Hf4PbSiAs6 (space group I-42m); LDA; formation energy -0.63 eV per atom
Sr3Lu4O9 (space group R3); GGA-PBEsol; harmonic mean of the directional hole effective masses 1.204 m0; Hill-averaged shear modulus G_H 55.65 GPa; VRH-averaged elastic modulus E 145.5 GPa; single-crystal elastic constant C11 216.7 GPa; single-crystal elastic constant C12 102.7 GPa; single-crystal elastic constant C13 63.40 GPa
LaSc2Ga3 (space group P4/mmm), under biaxial strain of +0.8% in the (001) plane; WC; density of electronic states g(E) within roughly 0.2 eV on either side of the Fermi level 0.529 states/eV per atom
LiAuC2 (space group P-6m2); PET-MAD-S 1.6 (machine-learned potential); mean atomic volume 16.3 Å^3/atom
W8Al3C (space group P422); GGA-PBEsol; polycrystalline transverse sound velocity 2.680 km s⁻¹; Debye temperature Θ_D from the average sound velocity 368.7 K
Mo3Sb (space group Pm-3n); HSE; mean atomic volume 16.2 Å^3/atom
In3AlAs3Sb (space group Pmm2); PET-MAD-S 1.6 (machine-learned potential); formation energy -0.37 eV per atom
AgAs (space group P-3m1); HSE12s; theoretical band gap 0.00 eV
NbNi3Si4 (space group R3); r²SCAN; density of electronic states g(E) within roughly 0.2 eV on either side of the Fermi level 0.468 states/eV per atom
CsVBr6 (space group C2/m); HSE (remark: doubtful); electron effective mass 2.05 m0
VRuPtAu (space group Pmmm), under biaxial strain of -1.5% in the (100) plane; r2SCAN+D3(BJ)-ATM (remark: doubtful); mean atomic volume 14.6 Å^3/atom
InB4N5 (space group Imm2); r²SCAN; harmonic mean of the directional hole effective masses 1.029 m0
TlGaSSe (space group P63mc), +3.6% biaxial strain in the (0001) plane; HSE06+D3(BJ); mean atomic volume 25.8 Å^3/atom
Ba2CdAl2O6 (space group C2/m); PBEsol+D3(BJ); formation energy -2.47 eV per atom
HgZnCdSe3 (space group Cc); GGA-PBEsol; mean atomic volume 26.2 Å^3/atom
Zr2WMo3N6 (space group P312); GGA-PBEsol; bulk modulus B 334 GPa